{"compound": "Zr2BC", "space_group": "Amm2", "method": "rVV10", "density of states within about 0.2 eV of the Fermi level [states/eV per atom]": 0.463, "mean Fermi velocity [10⁵ m/s]": 3.933}
{"compound": "SrMn2P2", "space_group": "P-3m1", "method": "PBEsol+SOC", "density of states within about 0.2 eV of the Fermi level [states/eV per atom]": 0.677, "largest spin moment on one atom [μB]": 1.786, "largest orbital moment on one atom, in size [μB]": 0.010}
{"compound": "YNi2Zn", "space_group": "R-3m", "method": "r²SCAN-L", "density of states within about 0.2 eV of the Fermi level [states/eV per atom]": 0.591, "mean Fermi velocity [10⁵ m/s]": 4.020}
{"compound": "Ga2C", "space_group": "P63/mmc", "method": "PBEsol+D3(BJ)", "density of states within about 0.2 eV of the Fermi level [states/eV per atom]": 0.096}
{"compound": "Ag3BiTe4", "space_group": "I-42m", "method": "GGA-PBEsol", "density of states within about 0.2 eV of the Fermi level [states/eV per atom]": 0.577, "shear modulus (Hill average) [GPa]": 8.86, "Young's modulus (Hill average) [GPa]": 24.99, "elastic constant C11 [GPa]": 54.65, "elastic constant C12 [GPa]": 43.39, "elastic constant C13 [GPa]": 42.65}
{"compound": "MnP-type PtSi", "system": "(100) plane strained biaxially by +3%", "method": "DFT-LDA", "density of states within about 0.2 eV of the Fermi level [states/eV per atom]": 0.257, "energy relative to the unstrained cell [meV/atom]": 24.83, "mean in-plane stress, positive in tension [GPa]": 8.488}
{"compound": "ZrIrGe", "space_group": "P-62m", "method": "HSE", "density of states within about 0.2 eV of the Fermi level [states/eV per atom]": 0.350}
{"compound": "FeAlGe", "space_group": "P4/nmm", "system": "+6.75% shear strain between [110] and [001]", "method": "DFT-LDA", "density of states within about 0.2 eV of the Fermi level [states/eV per atom]": 0.584, "energy relative to the unstrained cell [meV/atom]": 12.87, "shear stress [GPa]": 4.548}
{"compound": "Co2Al3", "space_group": "I4/mmm", "method": "rev-vdW-DF2", "density of states within about 0.2 eV of the Fermi level [states/eV per atom]": 0.431, "spin polarisation near the Fermi level [%]": 4.27, "largest spin moment on one atom [μB]": 0.563}
{"compound": "Mn4CP", "space_group": "I422", "method": "MS-B86bl", "density of states within about 0.2 eV of the Fermi level [states/eV per atom]": 0.745, "spin polarisation near the Fermi level [%]": 28.40, "largest spin moment on one atom [μB]": 2.313}
{"compound": "NbIrLi", "space_group": "P-62m", "system": "using the NbIrZn cell parameters", "method": "DFT-LDA", "remark": "doubtful", "density of states within about 0.2 eV of the Fermi level [states/eV per atom]": 0.830}
{"compound": "YbNi2Si2", "space_group": "I4/mmm", "method": "r²SCAN", "remark": "doubtful: two programs disagree under PBEsol", "density of states within about 0.2 eV of the Fermi level [states/eV per atom]": 1.329}
{"compound": "Cu3Sn", "space_group": "I4/mmm", "method": "GGA-PBEsol", "density of states within about 0.2 eV of the Fermi level [states/eV per atom]": 0.237, "mean Fermi velocity [10⁵ m/s]": 9.821, "Drude plasma energy (mean over directions) [eV]": 7.675, "Drude plasma energy (in the basal plane) [eV]": 7.789, "Drude plasma energy (along c) [eV]": 7.442, "resistivity times mean free path, ρλ (mean over directions) [10⁻¹⁶ Ω m²]": 9.141}
{"compound": "Mg3Cu2Ag3", "space_group": "P-62m", "method": "LDA (VWN)", "density of states within about 0.2 eV of the Fermi level [states/eV per atom]": 0.328}
{"compound": "Zr3Ti3Ge2As", "space_group": "P-62m", "system": "(0001) plane strained biaxially by +2%", "method": "HSE", "density of states within about 0.2 eV of the Fermi level [states/eV per atom]": 0.279, "mean in-plane stress, positive in tension [GPa]": 4.048}
{"compound": "Si3C", "space_group": "P3m1", "system": "pressure: 10 GPa", "method": "WC", "density of states within about 0.2 eV of the Fermi level [states/eV per atom]": 0.310, "mean Fermi velocity [10⁵ m/s]": 6.660}
{"compound": "BaAlF6", "space_group": "Fm-3m", "method": "GGA-PBEsol", "density of states within about 0.2 eV of the Fermi level [states/eV per atom]": 1.823, "shear modulus (Hill average) [GPa]": 12.94, "Young's modulus (Hill average) [GPa]": 35.32, "elastic constant C11 [GPa]": 101.2, "elastic constant C12 [GPa]": 14.59, "elastic constant C44 [GPa]": 3.94}
{"compound": "V3InO6", "space_group": "R3", "method": "DFT-LDA", "density of states within about 0.2 eV of the Fermi level [states/eV per atom]": 0.773, "spin polarisation near the Fermi level [%]": 98.77, "largest spin moment on one atom [μB]": 1.879}
{"compound": "HfIr2Ga", "space_group": "I4/mmm", "system": "(001) plane strained biaxially by -0.8%", "method": "HSE03+SOC", "density of states within about 0.2 eV of the Fermi level [states/eV per atom]": 0.203, "mean Fermi velocity [10⁵ m/s]": 9.522, "energy relative to the unstrained cell [meV/atom]": 2.080, "mean in-plane stress, positive in tension [GPa]": -2.756}
{"compound": "NbZrAg", "space_group": "I4mm", "system": "using the HfZrAg cell parameters", "method": "HSE", "density of states within about 0.2 eV of the Fermi level [states/eV per atom]": 1.261, "mean Fermi velocity [10⁵ m/s]": 2.811}
{"compound": "Hf3W2", "space_group": "R-3m", "system": "using the Ta3W2 cell parameters", "method": "vdW-DF3-opt2", "density of states within about 0.2 eV of the Fermi level [states/eV per atom]": 0.914}
{"compound": "BaRh2Ge2", "space_group": "I4/mmm", "method": "WC", "density of states within about 0.2 eV of the Fermi level [states/eV per atom]": 0.289}
{"compound": "Zr4Mo", "space_group": "I4/m", "method": "GGA-PBEsol", "density of states within about 0.2 eV of the Fermi level [states/eV per atom]": 1.236, "shear modulus (Hill average) [GPa]": 39.59, "Young's modulus (Hill average) [GPa]": 105.5, "elastic constant C11 [GPa]": 154.5, "elastic constant C12 [GPa]": 80.65, "elastic constant C13 [GPa]": 70.45}
{"compound": "TaFeCoPb", "space_group": "F-43m", "method": "r²SCAN", "density of states within about 0.2 eV of the Fermi level [states/eV per atom]": 0.448, "mean Fermi velocity [10⁵ m/s]": 2.894, "spin polarisation near the Fermi level [%]": -14.56, "largest spin moment on one atom [μB]": 1.564}